Simulation summary

According to DD-PBE0 on HSE06 geometries, a vacancy of Ga next to a vacancy of N in wurtzite GaN (space group P63mc) (charge +2, spin 1, about Cs symmetry, nucleus: Ga with 4 N at 1.93 to 1.95 Å, 1.93 Å from the atom with the most spin, mean of 2 alike) (remark: the isotropic part lacks core polarization) has an isotropic hyperfine parameter a(⁶⁹Ga) of -47.0 MHz and a ⁶⁹Ga anisotropic hyperfine parameter b (A∥ = a + 2b) of 0.41 MHz.